Si–N bond cleavage in the silicon oxynitride cluster model Si(OSiH₃)₂(NH₂)-NHSiH₃ by H₃PO₄ together with H₃O⁺ in aqueous solution, 3 further explicit waters, etchant at 1 mol/L, its parts already together, associative path by ωB97M-V/SMD//B3LYP-D4 (remark: this method missed its lab check) -> electronic energy of the product complex relative to the separated reactants -135.9 kJ/mol